Relaxed structures from a DFT study of Cl on O's site next to Cl on O's site in Al2O3 (R-3c)

They can include metastable forms and reference structures, such as a clean host or a free molecule. Learned potentials proposed many of the starting structures, and made any amorphous part.

A periodic cell (Al76Cl2O112, charge +2), relaxed in HSE06:
190
Lattice="4.7529 10.9763 -4.3267 7.1293 -9.6043 -4.3267 -11.8822 -1.372 -4.3267" pbc="T T T"
O -0.731 -1.509 -11.9
O 1.645 0.11 -11.895
O -0.929 1.357 -11.902
Al -0.001 0.009 -11.059
Al -0.019 -2.68 -10.574
Al -2.37 1.364 -10.586
Al 2.373 1.358 -10.569
O -1.733 -5.388 -9.852
O -3.923 -4.147 -9.79
O 0.918 -4.094 -9.8
O -1.713 -2.85 -9.793
O -4.029 -1.271 -9.752
O -4.008 1.237 -9.75
O 3.095 -2.858 -9.723
O 5.476 -1.26 -9.74
O 0.725 -1.25 -9.723
O -1.45 -0.002 -9.745
O 3.295 -0.003 -9.73
O 0.718 1.274 -9.731
O 5.473 1.258 -9.744
O -1.667 2.856 -9.729
O 3.057 2.856 -9.708
O -3.865 4.113 -9.705
O 0.854 4.157 -9.696
O -1.681 5.378 -9.727
Al -4.828 -5.536 -8.893
Al -2.379 -1.356 -8.908
Al 2.382 -1.38 -8.878
Al 7.121 -1.376 -8.915
Al -4.732 2.689 -8.923
Al -0.028 2.75 -8.876
Al 4.737 2.72 -8.883
Al -2.384 6.865 -8.879
Al -2.621 -4.098 -8.544
Al -4.777 -8.256 -8.416
Al -4.74 -0.029 -8.437
Al 0.012 0.032 -8.421
Al 4.751 0.001 -8.415
Al 9.498 -0.005 -8.422
Al -2.39 4.124 -8.408
Al 2.38 4.13 -8.365
Al -4.741 8.239 -8.408
Al 2.31 -4.183 -8.349
Cl -0.753 -6.758 -7.67
Cl -0.676 -4.114 -7.669
O -0.914 -9.651 -7.598
O -3.143 -8.359 -7.554
O -5.505 -6.761 -7.568
O -3.359 -5.486 -7.584
O -5.498 -4.222 -7.57
O 4.018 -4.236 -7.568
O -3.134 -2.618 -7.603
O 6.384 -2.63 -7.589
O -5.672 -1.384 -7.588
O 3.846 -1.363 -7.564
O 8.565 -1.38 -7.602
O -0.915 -1.302 -7.551
O -3.101 -0.11 -7.579
O 1.654 -0.096 -7.565
O 6.399 -0.109 -7.586
O -5.454 1.471 -7.625
O -0.73 1.499 -7.573
O 4.02 1.49 -7.569
O 8.78 1.47 -7.582
O 6.21 2.734 -7.559
O -3.321 2.752 -7.571
O 1.446 2.762 -7.561
O -0.749 4.008 -7.57
O 4.03 4.002 -7.567
O 8.779 3.985 -7.552
O -3.117 5.596 -7.562
O 1.648 5.61 -7.564
O -5.688 6.874 -7.586
O -0.928 6.854 -7.575
O -3.105 8.11 -7.563
O 1.67 -2.597 -7.538
O -7.957 2.833 -7.486
O -5.611 4.038 -7.472
O -7.831 5.478 -7.495
O 1.563 -5.463 -7.351
Al 9.432 -2.757 -6.805
Al -7.083 1.313 -6.797
Al 4.762 5.49 -6.803
Al -7.144 -6.875 -6.723
Al 2.414 -6.892 -6.719
Al 4.747 -2.762 -6.741
Al -4.756 -2.734 -6.728
Al -2.36 1.364 -6.732
Al 2.367 1.39 -6.732
Al 7.136 1.367 -6.745
Al -4.729 5.545 -6.705
Al -0.013 5.489 -6.74
Al -2.373 9.582 -6.723
Al -2.596 -6.879 -6.611
Al 0.1 -2.471 -6.582
Al 2.377 -9.623 -6.252
Al -7.127 -1.419 -6.272
Al -2.372 -1.355 -6.253
Al 7.085 -1.355 -6.281
Al -9.571 2.681 -6.262
Al 4.762 2.732 -6.255
Al 2.362 6.865 -6.259
Al 4.737 -5.497 -6.244
Al -4.82 -5.443 -6.243
Al 2.454 -1.332 -6.239
Al -4.681 2.704 -6.248
Al -0.017 2.751 -6.249
Al -2.382 6.859 -6.234
Al 7.142 6.878 -6.236
Al -7.135 4.086 -6.065
Al 0.185 -5.448 -6.047
O -6.329 0.04 -5.468
O -8.564 1.312 -5.465
O -6.354 2.556 -5.509
O 3.109 -8.143 -5.415
O 5.669 -6.874 -5.407
O -1.624 -5.585 -5.382
O 7.834 -5.615 -5.408
O -8.777 -3.997 -5.389
O -4.016 -4 -5.414
O 5.455 -4.012 -5.408
O -6.2 -2.758 -5.41
O -1.418 -2.679 -5.374
O 3.311 -2.732 -5.393
O -8.764 -1.487 -5.409
O -4.002 -1.505 -5.417
O 5.471 -1.482 -5.415
O -1.628 0.121 -5.404
O 3.124 0.148 -5.41
O -3.806 1.343 -5.417
O 0.931 1.402 -5.401
O 5.682 1.369 -5.417
O -1.661 2.638 -5.412
O 3.122 2.669 -5.385
O -4.054 4.215 -5.394
O 0.7 4.231 -5.429
O 5.499 4.231 -5.425
O -1.471 5.486 -5.409
O 3.294 5.476 -5.429
O 0.716 6.747 -5.422
O 5.472 6.764 -5.421
O 3.119 8.318 -5.384
O 0.928 9.593 -5.421
O 0.943 -6.903 -5.343
O 3.144 -5.621 -5.332
O 0.768 -3.918 -5.313
O 0.807 -1.398 -5.343
Al 4.748 -8.249 -4.572
Al -2.359 -4.091 -4.575
Al -9.515 -0.013 -4.57
Al -4.674 -0.045 -4.564
Al 4.767 0.004 -4.579
Al -2.398 4.121 -4.557
Al 2.317 4.131 -4.607
Al 4.784 8.27 -4.583
Al 2.43 -4.108 -4.533
Al 0.013 0.047 -4.539
Al 4.759 5.491 -4.278
Al -7.018 1.135 -4.22
Al 2.394 -6.876 -4.066
Al -4.75 -2.763 -4.082
Al 4.747 -2.729 -4.087
Al -2.361 1.375 -4.088
Al 2.389 1.378 -4.091
Al -0.04 5.488 -4.105
Al 0.025 -2.723 -4.006
O -5.471 -1.275 -3.251
O -3.273 -0.012 -3.253
O -5.451 1.226 -3.276
O 4.04 1.254 -3.269
O 1.663 2.872 -3.253
O 1.623 5.356 -3.303
O 1.659 -5.372 -3.239
O -0.918 -4.107 -3.238
O 3.838 -4.107 -3.219
O -3.092 -2.854 -3.246
O 1.669 -2.84 -3.2
O 4.023 -1.254 -3.246
O -0.709 -1.246 -3.217
O 1.468 0.031 -3.227
O -0.722 1.268 -3.243
O -3.09 2.84 -3.24
O -0.927 4.115 -3.244
Al -2.366 -1.371 -2.402
Al 2.382 -1.351 -2.391
Al -0.024 2.744 -2.406
Al 0.005 0.01 -1.913
O 0.931 -1.349 -1.077
O -1.642 -0.124 -1.078
O 0.727 1.489 -1.081

A periodic cell (Al76Cl2O112), relaxed in HSE06:
190
Lattice="4.7529 10.9763 -4.3267 7.1293 -9.6043 -4.3267 -11.8822 -1.372 -4.3267" pbc="T T T"
O -0.717 -1.474 -11.902
O 1.645 0.112 -11.909
O -0.927 1.386 -11.901
Al -0.007 0.009 -11.064
Al -2.273 -3.848 -10.904
Al 0.075 -2.712 -10.572
Al -2.383 1.374 -10.57
Al 2.377 1.376 -10.557
O 5.469 -1.258 -9.751
O 0.696 1.238 -9.785
O 5.492 1.251 -9.752
O -1.665 2.857 -9.759
O -3.795 -4.063 -9.698
O 0.929 -4.109 -9.72
O 3.084 -2.853 -9.745
O -1.57 -2.778 -9.668
O -4.007 -1.267 -9.734
O 0.742 -1.247 -9.738
O -1.462 0 -9.74
O 3.294 -0.003 -9.739
O -4.017 1.258 -9.719
O 3.105 2.851 -9.705
O -3.835 4.113 -9.733
O 0.913 4.125 -9.718
O -1.658 5.385 -9.745
O -1.609 -5.292 -9.633
Al -4.736 -5.467 -8.88
Al 2.378 -1.371 -8.903
Al -2.371 -1.337 -8.86
Al 7.123 -1.35 -8.908
Al -4.767 2.747 -8.882
Al -0.022 2.733 -8.947
Al 4.78 2.739 -8.926
Al -2.384 6.868 -8.913
Al 0.047 -5.476 -8.836
Al -4.732 -8.215 -8.35
Al 2.37 -4.105 -8.417
Al -4.75 0.003 -8.421
Al -0.009 0.01 -8.414
Al 4.762 -0.015 -8.434
Al 9.523 0.022 -8.428
Al -2.407 4.113 -8.43
Al -4.761 8.235 -8.42
Al -2.359 -4.111 -8.316
Al 2.389 4.124 -8.253
O 1.286 2.465 -7.685
O 4.337 4.009 -7.655
O 1.491 5.861 -7.677
O -0.923 -9.608 -7.554
O -5.477 -6.738 -7.562
O 1.465 -5.473 -7.555
O -5.475 -4.225 -7.584
O 4.006 -4.221 -7.574
O -3.092 -2.619 -7.555
O 1.643 -2.648 -7.567
O 6.37 -2.627 -7.601
O -5.659 -1.385 -7.589
O -0.918 -1.354 -7.551
O 3.835 -1.393 -7.596
O 1.653 -0.17 -7.591
O -3.127 -0.124 -7.563
O 6.406 -0.13 -7.578
O -0.846 1.434 -7.589
O -5.473 1.467 -7.559
O 4.056 1.463 -7.62
O 8.806 1.486 -7.568
O 6.303 2.675 -7.584
O -3.324 2.751 -7.569
O -5.494 4 -7.562
O -0.768 3.985 -7.625
O 8.773 4.006 -7.567
O -3.133 5.606 -7.596
O -5.661 6.867 -7.57
O -0.98 6.887 -7.599
O -3.126 8.137 -7.581
O -3.095 -8.338 -7.541
O -0.73 -6.744 -7.537
O -3.29 -5.486 -7.538
O -0.712 -4.216 -7.52
O 8.596 -1.308 -7.544
O -7.832 5.637 -7.531
O -7.95 2.772 -7.354
Al 2.39 1.322 -6.841
Al -0.062 5.497 -6.843
Al -7.131 -6.86 -6.735
Al 2.368 -6.867 -6.726
Al -4.753 -2.74 -6.732
Al -0.001 -2.731 -6.712
Al 4.748 -2.736 -6.733
Al -7.101 1.34 -6.719
Al 7.175 1.338 -6.732
Al -2.44 1.36 -6.733
Al -4.761 5.473 -6.743
Al 4.794 5.519 -6.737
Al -2.376 9.61 -6.738
Al -2.37 -6.857 -6.642
Al 2.38 -9.598 -6.253
Al -7.136 -1.383 -6.258
Al 2.373 -1.428 -6.277
Al 7.131 -1.371 -6.258
Al -0.071 2.654 -6.332
Al 4.849 2.72 -6.311
Al -2.429 6.889 -6.286
Al 2.334 6.937 -6.31
Al -4.753 -5.483 -6.236
Al 0.003 -5.485 -6.209
Al 4.694 -5.44 -6.25
Al -2.383 -1.367 -6.234
Al -4.784 2.744 -6.245
Al 7.137 6.859 -6.239
Al -9.323 2.786 -6.033
Al 2.363 4.085 -5.858
O -4.039 -3.961 -5.45
O 3.175 0.008 -5.469
O 3.184 2.492 -5.483
O 0.562 4.226 -5.494
O -1.578 5.478 -5.464
O 3.119 -8.118 -5.415
O 0.959 -6.872 -5.442
O 5.614 -6.814 -5.368
O -1.642 -5.593 -5.373
O 3.095 -5.591 -5.402
O 7.885 -5.584 -5.376
O -8.779 -3.998 -5.417
O 0.733 -4.004 -5.384
O 5.496 -4 -5.416
O 3.308 -2.765 -5.413
O -6.22 -2.737 -5.422
O -1.453 -2.728 -5.407
O -8.79 -1.48 -5.419
O -4.038 -1.468 -5.416
O 0.734 -1.497 -5.406
O 5.502 -1.507 -5.42
O -6.407 0.098 -5.414
O -1.668 0.103 -5.387
O 0.93 1.297 -5.447
O 5.71 1.343 -5.422
O -3.852 1.368 -5.41
O -1.681 2.609 -5.414
O -4.055 4.223 -5.411
O 5.473 4.209 -5.375
O 3.337 5.563 -5.438
O 0.653 6.773 -5.449
O 5.499 6.752 -5.402
O 3.096 8.361 -5.403
O 0.923 9.624 -5.4
O -8.567 1.332 -5.337
O -6.375 2.619 -5.327
Al -2.388 -4.088 -4.598
Al -4.768 -0.003 -4.566
Al -0.014 -0.017 -4.57
Al 4.828 -0.038 -4.579
Al -2.447 4.067 -4.581
Al 4.754 8.214 -4.567
Al 4.739 -8.226 -4.544
Al 2.378 -4.118 -4.55
Al -9.519 -0.021 -4.535
Al 2.493 1.129 -4.25
Al -0.255 5.503 -4.246
Al 2.374 -6.869 -4.078
Al 4.759 -2.76 -4.087
Al -4.752 -2.731 -4.093
Al 0.004 -2.746 -4.078
Al -2.397 1.358 -4.095
Al -7.126 1.372 -4.05
Al 4.692 5.427 -4.038
O -0.929 -4.095 -3.253
O -3.1 -2.746 -3.26
O -5.487 -1.259 -3.253
O 4.034 -1.275 -3.255
O 1.469 -0.042 -3.269
O 4.051 1.22 -3.27
Cl 1.628 2.839 -3.339
O -3.127 2.852 -3.251
Cl 1.687 5.488 -3.334
O 1.692 -5.361 -3.233
O 3.846 -4.112 -3.244
O 1.655 -2.859 -3.242
O -0.717 -1.251 -3.239
O -3.311 0.018 -3.242
O -5.481 1.248 -3.236
O -0.766 1.253 -3.22
O -0.989 4.122 -3.25
Al 2.383 -1.392 -2.402
Al -2.372 -1.325 -2.406
Al -0.221 2.733 -2.281
Al 0.01 -0.008 -1.92
O 0.92 -1.376 -1.081
O -1.645 -0.093 -1.081
O 0.69 1.491 -1.053

A periodic cell (Al76Cl2O112, charge +2), relaxed in DD-r2SCAN (32.2% exact exchange):
190
Lattice="4.7188 10.8976 -4.2966 7.0782 -9.5354 -4.2966 -11.797 -1.3622 -4.2966" pbc="T T T"
O -0.725 -1.499 -11.817
O 1.633 0.107 -11.812
O -0.921 1.347 -11.819
Al -0.001 0.009 -10.982
Al -0.017 -2.661 -10.501
Al 2.356 1.347 -10.496
Al -2.353 1.354 -10.513
O -1.721 -5.35 -9.784
O -3.896 -4.118 -9.723
O 0.912 -4.066 -9.733
O -1.701 -2.83 -9.728
O 3.074 -2.837 -9.656
O -4 -1.263 -9.685
O 5.438 -1.252 -9.673
O 0.721 -1.242 -9.655
O -1.44 -0.002 -9.677
O 3.271 -0.004 -9.663
O -3.979 1.229 -9.682
O 5.435 1.249 -9.677
O 0.714 1.265 -9.663
O -1.655 2.834 -9.661
O -1.668 5.339 -9.66
O 3.035 2.834 -9.64
O -3.837 4.083 -9.638
O 0.847 4.126 -9.628
Al 7.071 -1.367 -8.852
Al -4.698 2.67 -8.859
Al -4.794 -5.497 -8.831
Al 2.366 -1.371 -8.815
Al -2.362 -1.347 -8.845
Al -0.027 2.729 -8.813
Al 4.704 2.7 -8.82
Al -2.366 6.815 -8.817
Al -2.603 -4.072 -8.487
Al -4.743 -8.197 -8.358
Al -4.706 -0.029 -8.379
Al 0.012 0.031 -8.364
Al 4.717 0.001 -8.358
Al 9.431 -0.006 -8.364
Al -2.371 4.094 -8.35
Al -4.706 8.179 -8.35
Al 2.295 -4.152 -8.294
Al 2.363 4.099 -8.308
Cl -0.747 -6.715 -7.615
Cl -0.674 -4.082 -7.614
O -3.112 -2.601 -7.552
O -5.415 1.459 -7.571
O -0.906 -9.583 -7.546
O -3.121 -8.299 -7.501
O -5.465 -6.714 -7.515
O -3.335 -5.448 -7.531
O -5.459 -4.192 -7.518
O 3.99 -4.206 -7.517
O 1.659 -2.579 -7.485
O 6.338 -2.613 -7.537
O -5.63 -1.376 -7.536
O 3.82 -1.353 -7.512
O 8.505 -1.371 -7.55
O -0.907 -1.293 -7.498
O -3.079 -0.109 -7.527
O 1.643 -0.094 -7.512
O 6.353 -0.108 -7.533
O -0.724 1.487 -7.52
O 3.992 1.478 -7.517
O 8.718 1.458 -7.529
O -3.296 2.731 -7.518
O 1.437 2.741 -7.508
O 6.167 2.714 -7.506
O -0.743 3.979 -7.517
O 4.001 3.973 -7.515
O 8.716 3.957 -7.5
O -3.094 5.554 -7.51
O 1.636 5.568 -7.511
O -5.646 6.822 -7.533
O -0.92 6.804 -7.522
O -3.082 8.052 -7.51
O -7.899 2.813 -7.435
O -5.571 4.007 -7.422
O -7.773 5.437 -7.443
O 1.554 -5.425 -7.302
Al 9.365 -2.736 -6.757
Al 4.728 5.45 -6.754
Al -7.093 -6.826 -6.675
Al 2.397 -6.844 -6.672
Al -4.721 -2.715 -6.681
Al 4.713 -2.744 -6.693
Al -7.033 1.302 -6.749
Al -2.343 1.353 -6.685
Al 2.351 1.38 -6.684
Al 7.085 1.356 -6.697
Al -0.012 5.449 -6.692
Al -4.693 5.503 -6.658
Al -2.355 9.512 -6.676
Al -2.579 -6.83 -6.564
Al 0.101 -2.453 -6.534
Al 2.361 -9.555 -6.209
Al 4.703 -5.459 -6.202
Al -4.785 -5.405 -6.2
Al -7.075 -1.411 -6.23
Al -2.355 -1.346 -6.211
Al 2.437 -1.324 -6.196
Al 7.034 -1.346 -6.239
Al -9.502 2.662 -6.219
Al -4.647 2.683 -6.205
Al -0.016 2.731 -6.206
Al 4.729 2.712 -6.212
Al -2.364 6.809 -6.192
Al 2.345 6.815 -6.216
Al 7.092 6.827 -6.194
Al 0.185 -5.409 -6.006
Al -7.083 4.056 -6.025
O -6.308 2.537 -5.472
O 3.088 -8.086 -5.377
O 5.628 -6.825 -5.37
O 7.778 -5.575 -5.37
O -8.713 -3.97 -5.352
O -3.986 -3.973 -5.376
O 5.416 -3.984 -5.371
O -6.156 -2.739 -5.372
O 3.287 -2.714 -5.356
O -8.701 -1.477 -5.371
O -3.973 -1.494 -5.379
O 5.432 -1.472 -5.377
O -6.282 0.038 -5.43
O -1.615 0.119 -5.367
O 3.103 0.145 -5.372
O -8.502 1.301 -5.429
O -3.778 1.332 -5.379
O 0.924 1.391 -5.363
O 5.641 1.358 -5.379
O -1.648 2.619 -5.374
O -4.023 4.183 -5.358
O 0.696 4.199 -5.39
O 5.461 4.199 -5.388
O -1.461 5.446 -5.371
O 3.27 5.436 -5.391
O 0.712 6.698 -5.384
O 5.434 6.715 -5.384
O 0.921 9.524 -5.383
O 0.937 -6.854 -5.306
O 3.122 -5.58 -5.297
O -1.612 -5.546 -5.343
O 0.764 -3.891 -5.276
O -1.408 -2.659 -5.336
O 0.802 -1.387 -5.305
O 3.101 2.649 -5.348
O 3.097 8.257 -5.347
Al 2.302 4.101 -4.573
Al 4.75 8.209 -4.55
Al 4.715 -8.19 -4.539
Al -2.342 -4.062 -4.541
Al 2.413 -4.079 -4.501
Al -9.446 -0.014 -4.538
Al -4.639 -0.046 -4.532
Al 0.013 0.046 -4.505
Al 4.733 0.003 -4.546
Al -2.38 4.091 -4.525
Al -6.964 1.125 -4.193
Al 4.725 5.45 -4.249
Al -4.715 -2.744 -4.055
Al 4.713 -2.71 -4.06
Al -2.344 1.365 -4.06
Al 2.372 1.367 -4.063
Al -0.039 5.448 -4.078
Al 2.377 -6.827 -4.039
Al 0.025 -2.704 -3.979
O -5.41 1.216 -3.254
O 1.613 5.318 -3.279
O 1.647 -5.335 -3.216
O -0.91 -4.078 -3.215
O 3.812 -4.078 -3.197
O -3.07 -2.834 -3.223
O 1.657 -2.819 -3.177
O -5.431 -1.267 -3.228
O -0.704 -1.238 -3.194
O 3.994 -1.247 -3.223
O -3.248 -0.013 -3.23
O 1.459 0.029 -3.204
O 4.011 1.244 -3.246
O -0.716 1.258 -3.22
O -3.067 2.818 -3.218
O 1.651 2.85 -3.23
O -0.919 4.084 -3.222
Al -2.348 -1.362 -2.384
Al 2.365 -1.343 -2.374
Al -0.023 2.723 -2.389
Al 0.005 0.009 -1.9
O 0.924 -1.341 -1.069
O -1.63 -0.124 -1.069
O 0.722 1.477 -1.073

A periodic cell (Al76Cl2O112), relaxed in DD-r2SCAN (32.2% exact exchange):
190
Lattice="4.7188 10.8976 -4.2966 7.0782 -9.5354 -4.2966 -11.797 -1.3622 -4.2966" pbc="T T T"
O -0.71 -1.464 -11.82
O 1.635 0.109 -11.826
O -0.918 1.375 -11.818
Al -0.004 0.008 -10.986
Al -2.253 -3.821 -10.826
Al 0.077 -2.694 -10.499
Al -2.364 1.362 -10.498
Al 2.362 1.366 -10.484
O 0.924 -4.081 -9.653
O 3.065 -2.834 -9.678
O -3.975 -1.26 -9.667
O 5.432 -1.251 -9.684
O 0.739 -1.241 -9.67
O -1.45 -0.002 -9.673
O 3.272 -0.004 -9.671
O -3.986 1.248 -9.652
O 0.693 1.227 -9.718
O 5.455 1.241 -9.684
O -1.651 2.835 -9.691
O -3.806 4.082 -9.666
O -1.643 5.345 -9.677
O -1.595 -5.256 -9.565
O -3.765 -4.034 -9.629
O -1.556 -2.758 -9.6
O 3.085 2.828 -9.636
O 0.907 4.094 -9.649
Al -0.018 2.711 -8.886
Al 4.748 2.719 -8.865
Al -2.365 6.817 -8.85
Al -4.7 -5.429 -8.816
Al 0.049 -5.438 -8.774
Al 2.364 -1.363 -8.841
Al -2.352 -1.328 -8.797
Al 7.074 -1.342 -8.846
Al -4.731 2.725 -8.821
Al 2.355 -4.077 -8.36
Al -4.714 0.001 -8.364
Al -0.006 0.007 -8.357
Al 4.73 -0.016 -8.376
Al 9.457 0.021 -8.37
Al -2.387 4.082 -8.372
Al -4.725 8.174 -8.363
Al -4.696 -8.158 -8.292
Al -2.34 -4.083 -8.259
Al 2.374 4.091 -8.18
O 4.028 1.451 -7.566
O 1.281 2.445 -7.637
O -0.76 3.955 -7.571
O 4.308 3.98 -7.607
O 1.481 5.816 -7.628
O -0.914 -9.541 -7.501
O -3.071 -8.279 -7.488
O -5.436 -6.691 -7.509
O -0.723 -6.697 -7.484
O -3.263 -5.449 -7.485
O 1.457 -5.436 -7.503
O -5.434 -4.196 -7.531
O -0.704 -4.187 -7.467
O 3.979 -4.192 -7.522
O -3.067 -2.602 -7.502
O 1.633 -2.632 -7.515
O 6.325 -2.61 -7.549
O -5.615 -1.377 -7.536
O 3.811 -1.385 -7.544
O -0.908 -1.346 -7.498
O 8.537 -1.3 -7.492
O 1.643 -0.17 -7.538
O -3.102 -0.124 -7.511
O 6.362 -0.129 -7.525
O -0.837 1.422 -7.537
O -5.432 1.454 -7.507
O 8.744 1.473 -7.516
O -3.297 2.73 -7.516
O 6.26 2.655 -7.532
O -5.452 3.971 -7.511
O 8.712 3.977 -7.515
O -7.773 5.596 -7.477
O -3.108 5.563 -7.544
O -5.617 6.816 -7.518
O -0.97 6.836 -7.546
O -3.102 8.078 -7.529
O -7.889 2.751 -7.305
Al 2.374 1.312 -6.793
Al -0.058 5.456 -6.794
Al -7.078 -6.812 -6.687
Al 2.353 -6.819 -6.679
Al -4.717 -2.721 -6.685
Al 0.002 -2.713 -6.665
Al 4.716 -2.718 -6.686
Al -7.047 1.328 -6.671
Al -2.419 1.349 -6.686
Al 7.125 1.327 -6.685
Al -4.725 5.432 -6.695
Al 4.762 5.476 -6.69
Al -2.357 9.54 -6.69
Al -2.351 -6.81 -6.59
Al -0.068 2.634 -6.291
Al 4.816 2.698 -6.269
Al 2.32 6.885 -6.268
Al 2.366 -9.531 -6.21
Al -4.716 -5.445 -6.192
Al 0.005 -5.448 -6.166
Al 4.662 -5.402 -6.207
Al -7.082 -1.374 -6.215
Al -2.364 -1.359 -6.192
Al 2.358 -1.419 -6.235
Al 7.082 -1.362 -6.215
Al -4.747 2.722 -6.203
Al -2.409 6.837 -6.244
Al 7.087 6.808 -6.197
Al -9.255 2.765 -5.991
Al 2.349 4.054 -5.795
O 0.558 4.193 -5.452
O 3.099 -8.063 -5.378
O 0.955 -6.825 -5.405
O 3.076 -5.552 -5.365
O -8.714 -3.971 -5.379
O 5.459 -3.974 -5.378
O -4.007 -3.934 -5.413
O -6.174 -2.719 -5.384
O -1.44 -2.711 -5.37
O 3.286 -2.746 -5.376
O -8.724 -1.47 -5.382
O -4.007 -1.458 -5.378
O 0.732 -1.487 -5.369
O 5.466 -1.497 -5.383
O 3.156 0.005 -5.431
O -6.359 0.095 -5.377
O -1.653 0.101 -5.35
O 0.926 1.287 -5.413
O 5.671 1.332 -5.385
O -3.823 1.357 -5.372
O 3.166 2.472 -5.44
O -1.666 2.589 -5.377
O -4.023 4.19 -5.374
O -1.566 5.436 -5.427
O 3.315 5.523 -5.396
O 0.651 6.723 -5.414
O 5.462 6.703 -5.365
O 3.076 8.298 -5.365
O 0.918 9.553 -5.363
O 5.574 -6.767 -5.331
O -1.627 -5.554 -5.334
O 7.83 -5.545 -5.337
O 0.731 -3.978 -5.346
O -8.504 1.322 -5.299
O -6.328 2.6 -5.292
O 5.436 4.177 -5.341
Al -2.37 -4.061 -4.566
Al 4.707 -8.169 -4.512
Al 2.363 -4.09 -4.517
Al -9.448 -0.022 -4.502
Al -4.731 -0.005 -4.534
Al -0.011 -0.019 -4.539
Al 4.796 -0.04 -4.547
Al -2.428 4.036 -4.549
Al 4.722 8.155 -4.535
Al 2.481 1.118 -4.222
Al -0.254 5.46 -4.218
Al 2.359 -6.821 -4.052
Al -4.717 -2.713 -4.066
Al 0.005 -2.728 -4.05
Al 4.727 -2.741 -4.06
Al -2.378 1.347 -4.068
Al -7.073 1.361 -4.022
Al 4.662 5.39 -4.012
Cl 1.618 2.811 -3.313
Cl 1.672 5.45 -3.307
O 1.682 -5.325 -3.211
O -0.919 -4.068 -3.229
O 3.822 -4.085 -3.221
O 1.645 -2.84 -3.22
O -3.076 -2.728 -3.238
O -5.446 -1.252 -3.23
O 4.007 -1.268 -3.232
O -0.71 -1.245 -3.217
O -3.284 0.015 -3.22
O 1.462 -0.044 -3.248
O -5.44 1.238 -3.214
O -0.759 1.242 -3.199
O 4.026 1.209 -3.247
O -3.103 2.829 -3.229
O -0.98 4.09 -3.227
Al 2.368 -1.384 -2.385
Al -2.353 -1.318 -2.389
Al -0.219 2.711 -2.263
Al 0.012 -0.01 -1.908
O 0.915 -1.368 -1.075
O -1.631 -0.094 -1.074
O 0.686 1.478 -1.045
